Computed values

crystal; space group; system; functional; average P–P bond length over 3 bonds to the defect P in a 64-site supercell with one k-point [Å]
zinc-blende InP; F-43m; Cd on In's site next to P on In's site, charge -1, C1 symmetry; PBEsol at r2SCAN's lattice; 2.266